r²SCAN gives As2 Ni1 U1 [P4/nmm, no. 129] (remark: not the ground state) a magnetization M of 0.39 μ_B/atom.
MS1 gives B4 Co3 Fe4 Ni1 [Amm2, no. 38] a magnetization M of 1.11 μ_B/atom.
r2SCAN+D3(BJ) predicts that O4 S1 [C2/c, no. 15] has a magnetization M of 0.40 μ_B/atom.
GGA-PBEsol predicts that NbCo4Ti5 [P4/mmm] has a magnetization M of 0.08 μ_B/atom.
BEEF-vdW gives F6 Mn1 Pb1 Zn1 [P312, no. 149] a magnetization M of 0.56 μ_B/atom.
BLYP gives Fe1 Mo2 Pt9 [P4/mmm, no. 123] (remark: doubtful) a magnetization M of 0.15 μ_B/atom.
r²SCAN gives CoAu3In3Sn [Pmm2] (spins alternating (001) planes) a magnetization M of 0.00 μ_B/atom.
GGA-PBEsol gives TiWMoCo [Imm2] (+1% uniaxial strain along [010]) a magnetization M of 0.27 μ_B/atom.
GGA-PBEsol predicts that Co4 Ir3 Ru1 [C2/m, no. 12] (spin spiral with a rotation angle of 120°) (remark: doubtful) has a magnetization M of 0.00 μ_B/atom.
r²SCAN gives Co7 Mo2 Nb4 [R3m, no. 160] ((0001) in-plane biaxial strain of +3.6%) a magnetization M of 0.78 μ_B/atom.
WC gives Cs1 O4 Rb1 Re1 [I-4, no. 82] a magnetization M of 0.14 μ_B/atom.
DFT-LDA gives Cl6 Cs1 Re1 [R-3m, no. 166] a magnetization M of 0.25 μ_B/atom.
PBEsol+SOC predicts that MgLa2FeO6 [C2/m] (at 4 GPa) has a magnetization M of 0.20 μ_B/atom.
r2SCAN+SOC predicts that Si1 Ti3 [Fm-3m, no. 225] has a magnetization M of 0.45 μ_B/atom.
WC gives Pt1 U1 [Cmcm, no. 63] ((001) in-plane biaxial strain of +2.4%) (remark: doubtful: a label or description may not fit the structure that was computed) a magnetization M of 0.52 μ_B/atom. When unstrained Pt1 U1 (CrB type, Cmcm) is measured, the saturation moment per atom is 0.113 μB.
r2SCAN+D3(BJ) gives Magnéli phase V₈O₁₅ (+1.5% strain applied along the [010] axis) a magnetization M of 0.43 μ_B/atom.
HSE12 predicts that Co2 Fe1 N1 Pt1 [P4/mmm, no. 123] ((001) in-plane biaxial strain of +2%) has a magnetization M of 1.47 μ_B/atom.
GGA-PBEsol predicts that Ga1 Mn1 Ru2 [R-3m, no. 166] ((10-10) in-plane biaxial strain of -0.75%) has a magnetization M of 0.00 μ_B/atom.
GGA-PBEsol predicts that Cu1 Mn1 O2 [P-1, no. 2] ((001) in-plane biaxial strain of +2%) has a magnetization M of 0.00 μ_B/atom.
HSE predicts that Au2 U1 [Cmmm, no. 65] (+3% biaxial strain in (001), no Poisson relaxation) has a magnetization M of 0.00 μ_B/atom.
GGA-PBEsol gives Fe1 In1 Ru1 Ta1 [F-43m, no. 216] (same cell size and shape as TaRuFeAl) a magnetization M of 0.00 μ_B/atom.
GGA-PBEsol gives Ag1 Cr1 F5 [Immm, no. 71] (ferromagnetic order) a magnetization M of 0.29 μ_B/atom.
HSE predicts that Mn1 O3 Sr1 [R-3c, no. 167] (ferromagnetic order) has a magnetization M of 0.60 μ_B/atom.
BEEF-vdW predicts that W3VSe8 [P-6m2] has a magnetization M of 0.08 μ_B/atom.